Computed values

Q: What does DFT (PBE) give for Sr2LaTaP4 in C2/m?
A: The mean distance from the P site to its first shell of neighbours is 2.622 Å.

Task: estimate the DFT (PBE) result for In₃BP₄ in Pm, No. 6.
Answer: mean distance from the P site to its first shell of neighbours 2.384 Å

Task: estimate the rev-vdW-DF2 result for AlB₅P₆ in Pm, No. 6.
Answer: mean distance from the P site to its first shell of neighbours 2.000 Å

Q: What does r2SCAN meta-GGA give for Hf₃Si₃P₈ in C2, No. 5?
A: The mean distance from the P site to its first shell of neighbours is 2.322 Å.

Task: estimate the DFT (PBEsol) result for NaLiP2Se4 in Cm.
Answer: mean distance from the P site to its first shell of neighbours 2.435 Å

Task: estimate the r2SCAN+D3(BJ) result for AlB₃P₄ in C2/m, No. 12.
Answer: mean distance from the P site to its first shell of neighbours 1.871 Å

Task: estimate the r2SCAN meta-GGA result for Ga₂AlBP₄ in Cm, No. 8 (remark: doubtful: the result may have an error that comes from the set-up or the analysis).
Answer: mean distance from the P site to its first shell of neighbours 2.234 Å

Task: estimate the DFT (PBE) result for GaAl₂BP₄ in Cm, No. 8.
Answer: mean distance from the P site to its first shell of neighbours 2.253 Å

Q: What does DFT (PBE) give for SnGeSi₄P₈ in Pm, No. 6?
A: The mean distance from the P site to its first shell of neighbours is 2.344 Å.